| formula | space group | system | functional | result |
|---|---|---|---|---|
| LuOsPd | No. 1 | - | DFT (r2SCAN) | ρ_calc 14.72 g/cm^3; decomposition energy ΔEd (compound minus competing phases) 87 meV/atom; E_coh per atom 6.11 eV/atom; N(EF) 0.65 per eV per atom |
| Mg2Cr3VTe8 | No. 166 | - | hybrid DFT (HSE06) | calculated Eg 0.00 eV |
| LaInSe3 | No. 62 | - | r²SCAN+rVV10 | volume 26.4 A^3/atom |
| Ni2Pd11Sb2 | No. 12 | u: 7.0, double counting: fixed, bands: r2scan, kelvin: 600 | r²SCAN+DMFT at 600 K with U = 7 eV and a fixed double counting | magnetic-ion contribution to the states at the poorer edge of the DMFT gap (0 if there is no gap or a wide band sets it) 0.00 % |
| Co3AuO6 | No. 14 | - | r²SCAN+U | ρ_calc 7.65 g/cm^3; decomposition energy ΔEd (compound minus competing phases) 164 meV/atom |
| Cu4O3(O2) | No. 15 | - | r²SCAN+U | E_form -0.64 eV/atom |
| Cu2Ni2Fe5O12 | No. 12 | - | DFT (r2SCAN) | calculated Eg 0.13 eV |
| ScOs2As | No. 225 | - | r²SCAN+rVV10 | E_form -0.10 eV/atom |